{"formula": "Zn substituting for Hf in free-standing monolayer 1T-HfS2", "xc": "HSE06", "maximum stable defect charge q_max [e]": 2, "most negative stable charge state [e]": -2}
{"formula": "HZO", "sg": "Cmmm", "case": "Ag at the Zr position", "xc": "HSE06", "most positive thermodynamically stable charge state [e]": 1, "lowest stable charge state [e]": -3}